1. Zn2SnS2Se (space group P3m1): DFT (PBEsol) (remark: doubtful) electron band mass 0.15 m_0
2. YVS4 (space group P-1): r²SCAN+D3(BJ) (remark: doubtful) electron band mass 2.00 m_0
3. rhombohedral silver calcium tin chloride Ag2CaSnCl6 (space group R3, No. 146): DFT-LDA electron band mass 1.86 m_0
4. rhombohedral ZnGa4P4S (space group R3m, No. 160): DFT (PBEsol) (remark: doubtful) electron band mass 0.33 m_0
5. PbSiS2Se2 (space group C2): WC electron band mass 0.52 m_0
6. monoclinic In2SbGaAlAs5 (space group Cm, No. 8): HSE06 hybrid DFT (remark: doubtful) electron band mass 0.50 m_0
7. trigonal cadmium beryllium zinc sulfide CdBeZn2S4 (space group P3m1, No. 156): DFT-LDA electron band mass 0.20 m_0
8. tetragonal Ba2MgSe2Cl2 (space group I4/mmm, No. 139): r2SCAN meta-GGA electron band mass 0.52 m_0
9. tetragonal Fr2KAsH2F4 (space group I4/mmm, No. 139): r2SCAN meta-GGA (remark: doubtful) electron band mass 0.84 m_0
10. rhombohedral Mg2SeTe (space group R-3m, No. 166): optB88-vdW electron band mass 0.23 m_0
11. tetragonal Na2TeO4 (space group I-42m, No. 121): SCAN+rVV10 electron band mass 0.62 m_0
12. monoclinic CuNCO (space group P21/m, No. 11): PBEsol+D3(BJ) (remark: doubtful) electron band mass 1.60 m_0
13. Cd2Si2P3As (space group C2): r2SCAN meta-GGA electron band mass 0.34 m_0
14. SrCP2 (space group R-3m): r2SCAN meta-GGA electron band mass 0.31 m_0
15. orthorhombic rubidium mercury gold sulfide RbHgAuS2 (space group Cmme, No. 67): DFT (PBEsol) electron band mass 0.40 m_0
16. orthorhombic barium calcium tin antimonide BaCaSnSb2 (space group Cmc21, No. 36): r2SCAN meta-GGA electron band mass 0.68 m_0
17. triclinic Hg2SiSe2S2 (space group P1, No. 1): PBEsol+D3(BJ) electron band mass 0.16 m_0
18. AsPO4 (space group Cmcm): r2SCAN meta-GGA electron band mass 1.26 m_0
19. rhombohedral rubidium tin phosphide RbSnP (space group R3m, No. 160): r2SCAN meta-GGA (remark: doubtful) electron band mass 0.36 m_0
20. hexagonal LiTiNO (space group P-6m2, No. 187): SCAN (remark: doubtful) electron band mass 0.71 m_0
21. trigonal strontium iron oxide SrFe2O6 (space group P-31m, No. 162): TPSS (remark: not the ground state; doubtful) electron band mass 1.35 m_0
22. tetragonal Cs2SeCl4Br2 (space group I4/mmm, No. 139): DFT (PBEsol) electron band mass 0.51 m_0
23. trigonal cesium sodium cadmium sulfide CsNaCdS2 (space group P3m1, No. 156): LDA (VWN) electron band mass 0.19 m_0
24. Cs2KAu3Br6 (space group C2/m): HSE06 hybrid DFT electron band mass 0.56 m_0